Computed values

second intermediate in the aqueous cleavage of the Ge-O bond of Ge(OH)3-OSiH3 (a cluster model of SiGe's oxide) by oxalic acid, 3 further explicit waters, etchant at 1 mol/L, associative path; at this point: adduct / B3LYP-D4/C-PCM / length of the Ge–O bond to the leaving group 1.776 Å
second intermediate in the aqueous cleavage of the Ge-O bond of Ge(OH)3-OSiH3 (a cluster model of SiGe's oxide) by H3PO4, 1 further explicit water, etchant at 1 mol/L, associative path; at this point: adduct / B3LYP-D4/C-PCM / length of the Ge–O bond to the leaving group 2.055 Å
second intermediate in the aqueous cleavage of the Ge-O bond of Ge(OH)3-OSiH3 (a cluster model of SiGe's oxide) by acid hydrolysis with H3O⁺, 2 further explicit waters, etchant at 1 mol/L, associative path; at this point: adduct / B3LYP-D4/C-PCM / length of the Ge–O bond to the leaving group 1.951 Å
third transition state (TS3) in the aqueous cleavage of the Ge-O bond of Ge(OH)₃-OGe(OH)₃, a cluster model of GeO₂, by F⁻, 4 further explicit waters, etchant at 1 mol/L, associative path; at this point: Ge-O breaks and H transfer / B3LYP-D4/C-PCM / length of the Ge–O bond to the leaving group 2.576 Å / imaginary frequency (absolute value) 702 1/cm
fourth transition state in the aqueous cleavage of the Ge-O bond of Ge(OH)F2-OSiH3 (a cluster model of SiGe's oxide) by F⁻, 3 further explicit waters, etchant at 1 mol/L, associative path; at this point: H transfer / B3LYP-D4/C-PCM / length of the Ge–O bond to the leaving group 1.938 Å / imaginary frequency (absolute value) 241 1/cm